First-principles data

When ZnIn₂Cl₂F₂ (No. 12) is calculated with r²SCAN+rVV10, the energy of formation is -1.7 eV per atom.
We ran r²SCAN shifted to the HSE06 gap on weberite calcium pyroantimonate and found that its refractive index at long wavelengths is 1.85, its electronic permittivity is 3.44, its refractive index at 589 nm is 1.88, its birefringence at long wavelengths is 0.012, its birefringence at 589 nm is 0.012 and its Abbe number is 42.
When Ti₃NiAl₃Si₂ (No. 189) is calculated with r2SCAN meta-GGA, the bulk modulus is 142 GPa.
We ran r2SCAN meta-GGA on SrPdGe (No. 14) and found that its resistivity times mean free path along worst axis is 48.6 ×10⁻¹⁶ Ω m².
We ran r²SCAN shifted to the HSE06 gap+SOC on TlMgTeI (No. 156) and found that its computed onset above band gap is 0.63 eV, its onset of direct absorption at 10 per μm is 2.97 eV, its direct absorption at 589 nm is 0.00 per μm and its efficiency of an ideal solar cell 0.5 μm thick by direct absorption is 7.5 %.
When MgAu6Ge2 (C2/m) is calculated with r2SCAN meta-GGA, the plasma frequency is 5.67 eV, the rms Fermi velocity is 9.10 ×10⁵ m/s, the resistivity times mean free path is 14.6 ×10⁻¹⁶ Ω m², the lowest plasma frequency is 5.50 eV, the highest plasma frequency is 5.95 eV and the resistivity times mean free path along best axis is 13.2 ×10⁻¹⁶ Ω m².
We ran r2SCAN meta-GGA on Ca₃Cu₂Sn₄ (No. 12) and found that its electrons per atom (filled shells, Cu 3d) is 9.8, its band centre from the Fermi level (filled shells, Cu 3d) is -3.09 eV, its electrons per atom (filled shells, Sn 5s) is 1.6, its band centre from the Fermi level (filled shells, Sn 5s) is -7.21 eV, its electrons per atom (filled shells, Sn 5p) is 3.4 and its band centre from the Fermi level (filled shells, Sn 5p) is -2.22 eV.
We ran r²SCAN+rVV10 on Rb₂MoO₂S₂ (No. 15) and found that its nearest neighbours (Mo–O) is 1.75 Å, its nearest neighbours (Mo–S) is 2.22 Å and its nearest neighbours (Rb–O) is 2.85 Å.
We ran r2SCAN meta-GGA on tetragonal zirconium oxide sulfide and found that its quadrupole coupling size (O) is 1.25 MHz, its highest NQR line (O) is 0.375 MHz, its field gradient Vzz (S) is -0.84 ×10²¹ V/m², its field gradient's asymmetry (S) is 0.00, its quadrupole coupling size (S) is 1.40 MHz and its highest NQR line (S) is 0.702 MHz.
We ran r2SCAN meta-GGA on Rh12Ir3Pt (P4/mmm) and found that its reflectance (450 nm) is 77 %, its reflectance (550 nm) is 81 %, its reflectance (633 nm) is 81 % and its reflectance (650 nm) is 81 %.
When Ta4NiSi (P4/mcc) is calculated with r2SCAN meta-GGA, the states at the Fermi level is 0.69 per eV per atom.
When Cs2KReO4 (I-4) is calculated with r2SCAN meta-GGA, the energy above hull is 8 meV/atom, the cohesive energy is 4.46 eV/atom, the density is 5.19 g/cm³ and the formation energy with spin-orbit coupling is -1.810 eV/atom.